Calculated properties

PBEsol on HSE06 geometries run on α-Al2O3 (R-3c, #167), iridium at the aluminum position, charge -3, spin 1/2, about C1 symmetry, nucleus: Al with 6 O at 1.84 to 1.97 Å, 4.44 Å from the atom with the most spin (remark: this charge is never the stable one) finished: ²⁷Al quadrupolar coupling constant = -2.14 MHz, integrated spin magnetization in the atom's Voronoi volume = 0.008 electrons
DD-RSH-CAM run on ordered In0.75Al0.25As (P-43m, #215), silver at the indium position, chemically ordered alloy finished: nearest-neighbor Ag-As distance (charge state 0) = 2.56 angstrom, magnitude of the Ag displacement from its lattice site for defect charge 0 = 0.03 angstrom, nearest-neighbor Ag-As distance (charge state -1) = 2.57 angstrom, magnitude of the Ag displacement from its lattice site for defect charge -1 = 0.01 angstrom, nearest-neighbor Ag-As distance (charge state -2) = 2.56 angstrom, magnitude of the Ag displacement from its lattice site for defect charge -2 = 0.02 angstrom
HISS run on cubic Sc2O3, magnesium at the scandium position, Sc site surrounded by 6 O atoms averaging 2.12 Å away, m_tot(q = +1) = 2 μB, m_tot(q = 0) = 1 μB (remark: the same atoms are lower as another defect; from an extrapolated curve; such barriers missed their lab check, and real ones can be far lower) finished: classical hole-capture energy barrier from the crossing of the configuration-coordinate curves, initial charge 0 = 0.03 eV, hole capture barrier from Marcus theory (initial charge state 0) = 0.04 eV
r2SCAN + one-dimensional multiphonon theory with HSE06 coupling run on ZrSiO4 (I41/amd, #141), fluorine at the oxygen position, total magnetic moment 0 μB for q = +1 and 1 μB for q = 0 (remark: one charge is never the lowest (negative U); from an extrapolated curve; near or past the s-wave limit, so it only shows fast capture; such values missed their lab check badly, and real capture can be far faster) finished: direct multiphonon-emission cross section for conduction-band electron capture at 300 K, q = +1 = 3.6e-14 cm²
r2SCAN-D4/SMD//B3LYP-D4 with no outer waters run on aqueous conversion of [Ba(OH)(H2O)7]⁺ (dodecahedral, singlet) to [Ba(OH)(H2O)6]⁺ (pentagonal bipyramidal, singlet), mass-balanced with liquid-phase water (remark: not checked against measurements) finished: Gibbs energy change under standard-state conditions at 25 °C = 14.0 kJ mol⁻¹
r2SCAN with semicore states run on amorphous In-Ga oxide (In:Ga = 1:2), O atom (bonded to 1 In and 2 Ga at 1.77 to 2.08 Å), defect-free, quenched sample 5 (remark: such values missed their lab check; a learned potential made the glass) finished: electric quadrupole coupling constant C_Q of the O-17 nucleus = 4.35 MHz
r2SCAN run on In vacancy near the Al2O3/As-terminated In0.5Ga0.5As(001) interface, 8.4 Å into the In0.5Ga0.5As from interface 2, the lower As-terminated (001) face of In0.5Ga0.5As against Al2O3, at a site bonded to 4 As, Fermi level at the VBM of In0.5Ga0.5As, against tetragonal In (remark: one site in one model; not checked against measurements) finished: E_form(q = -2) = 3.58 eV, E_form(q = -3) = 3.99 eV
DD-r2SCAN run on zincblende GaAs (F-43m, #216), interstitial tantalum, total magnetic moment 3 μB for q = +2 and 2 μB for q = +1 (remark: such values missed their lab check) finished: relaxation energy in charge state +2, from the equilibrium geometry of charge state +1 = 0.19 eV, HR factor, q = +2, starting at the q = +1 geometry = 13, effective vibrational energy ħΩ of the charge +2 state along the +2/+1 configuration coordinate = 14 meV, relaxation energy in charge state +1, from the equilibrium geometry of charge state +2 = 0.19 eV, HR factor, q = +1, starting at the q = +2 geometry = 11, effective vibrational energy ħΩ of the charge +1 state along the +2/+1 configuration coordinate = 16 meV
binary-encounter-Bethe (BEB) theory on G0W0 levels//ωB97X-D3(BJ) run on gaseous HfHCl2, name: dichlorohydridohafnium (remark: not checked against measurements) finished: total cross section for ionization by electron impact at 8 eV = 0.00863 Å², total cross section for ionization by electron impact at 10 eV = 0.269 Å², total cross section for ionization by electron impact at 12 eV = 0.607 Å², total cross section for ionization by electron impact at 15 eV = 2.43 Å², total cross section for ionization by electron impact at 20 eV = 5.55 Å², total cross section for ionization by electron impact at 30 eV = 9.21 Å²
PBEsol run on Ca diffusion along the Σ11 (113)[1-10] symmetric tilt grain boundary in fcc Rh (remark: the same calculation in r2SCAN missed its lab check) finished: segregation energy, E_seg, with respect to the most stable bulk site in Rh (negative for attraction) = -0.61 eV
r2SCAN run on Cu3Al (Pmmn, #59), free-standing [010] NW (diameter 0.49 nm), 8-atom periodic unit of composition Al2Cu6, a shorter than b (remark: magnetic here, unlike the bulk, perhaps spuriously) finished: average relaxation-induced bond strain with respect to the ideal as-cut geometry = -1.6 %, maximum wire width measured from nucleus to nucleus = 3.0 angstrom
rev-vdW-DF2 run on CH2C(O)CHC(CH)O(ads) on RuAl(110) with Al/Ru termination finished: d_min(C–Ru), adsorbate C to surface Ru = 2.05 angstrom, d_min(C–Al), adsorbate C to surface Al = 2.45 angstrom, d_min(O–Al), adsorbate O to surface Al = 1.83 angstrom, longest C-C bond length in the adsorbate = 1.47 angstrom, d(C–O) in the adsorbate = 1.35 angstrom